First-principles data

Within DFT-r2SCAN, Ba4Ag3Al (space group Pmm2) is found to have a formation energy from the elements of -0.2 eV per atom.
Within DFT-r2SCAN, Hf2ZrAlN (space group Cmcm) is found to have a modulus of the zirconium nuclear quadrupole coupling e²Qq/h of 55.4 MHz, a highest Zr NQR frequency of 16.3 MHz, an Al-site Vzz of 2.74 ×10²¹ V/m², a η of the EFG at Al of 0.50, a modulus of the aluminum nuclear quadrupole coupling e²Qq/h of 9.72 MHz and a highest Al NQR frequency of 2.79 MHz.
V6Fe5Ni (space group Immm) was studied in DFT-r2SCAN, where its magnetization equals 0.089 T and its electron spin polarisation at εF equals 3 %.
Sn2As2Se5 (space group P-3m1) was studied in r2SCAN+rVV10, where its electron DOS mass mde equals 0.37 m_e, its effective DOS Nc (T = 300 K) equals 5.7e+18 cm^-3, its gap to the next-higher conduction band equals 0.39 eV, its effective hole mass equals 0.19 m_e, its density of states effective mass of holes equals 0.91 m_e and its effective density of states in the valence band at 300 K equals 2.2e+19 cm^-3.